Simulation summary

tetragonal intermetallic Y2Pt3CuGa4 (space group P-4m2) by HSE => density of states within about 0.4 eV of the Fermi level 0.431 states/eV per atom
PoBiBr (space group P3m1) by HISS+SOC => calculated band gap 0.18 eV
tetragonal manganese rhodium selenide MnRh5Se8 (space group I-4m2), P_Se (next to 4 Rh), 1 out of 16 by GGA-PBEsol => lattice constant a 7.259 Å, lattice constant c 10.12 Å, mean distance from the doped site to its 4 nearest neighbours 2.275 Å, change in volume per atom -0.791 %
tetragonal intermetallic Y2NiAl8 (space group P4/mmm), Va_Y⁰, supercell size: 33 atoms by r2SCAN+rVV10 => density of states within about 0.4 eV of the Fermi level 0.292 states/eV per atom
tetragonal rhodium zinc silicide Rh5Zn4Si(101) surface (space group P4/mmm), slab thickness = 5.8 Å by HISS => calculated band gap 0.00 eV
cubic Cs2PoI6 (space group Fm-3m) by HSE => calculated smallest direct gap 2.726 eV
monoclinic niobium titanium carbide NbTi5C6 (space group P2/m), O_C (site 2 of 4), 1 out of 24 by r²SCAN => lattice constant a 5.330 Å, lattice constant b 3.079 Å, lattice constant c 7.543 Å, mean distance from the doped site to its 6 nearest neighbours 2.219 Å, change in volume per atom -0.156 %
rhombohedral platinum nickel oxide PtNiO2(11-20) surface (space group R-3m), slab thickness = 4.3 Å by HSE (remark: not the ground state; doubtful) => work function 4.89 eV
monoclinic sodium indium sulfide Na5InS4 (space group P21/m), Zn_In, 1 out of 4 by GGA-PBEsol => substitution energy 1.53 eV
Ca6Pd5Ag, (010) film, about 15 Å thick ({110} on the underlying cubic axes) by GGA-PBEsol => lattice constant a 4.950 Å, lattice constant b 6.971 Å, mean distance to the nearest neighbour 2.918 Å, height between the outermost atoms 12.73 Å
orthorhombic yttrium platinum palladium germanide Y2Pt3PdGe4 (space group C222), Ag_Pt (4-fold site), 1 out of 9 by GGA-PBEsol => substitution energy 1.20 eV
monoclinic VSiO3(001) surface (space group C2/c), slab thickness = 7.4 Å by MACE-MPA-0 (machine-learned potential) (remark: not the ground state) => surface energy 1.24 J/m²
trigonal Ba3Ga3Si2NbO14 (space group P321) by SCAN0 (remark: doubtful: the cell isn't fully relaxed) => calculated widest gap near the Fermi level 6.455 eV, calculated gap between filled and empty levels 6.455 eV
iridium cobalt germanide Ir2CoGe4, (110) surface slab, ~10 Å thick, indexed on the ordered crystal's axes, outermost Ge replaced by Si by HSEsol => calculated band gap 0.00 eV
Hf3TiS2Se6 (space group C2), sheet, 1 layer by DFT-LDA (remark: doubtful: it includes the strain energy of another functional's geometry) => energy of formation -1.29 eV per atom
orthorhombic intermetallic Rb3AuSn4(001) surface (space group Pmmn), slab thickness = 13.1 Å by HSE => mean distance to the nearest neighbour 3.131 Å, distance between the film's outermost nuclei 12.38 Å, shortest distance between two atoms 2.704 Å